Simulation summary

LiCuHfBr6 [R3]
functional: PBEsol+U+D3(BJ)
remark: doubtful: it includes the strain energy of another functional's geometry
enthalpy of mixing ΔH_mix from the R3̄ end members Cu₂HfBr₆ and Li₂HfBr₆: 1.888 meV atom⁻¹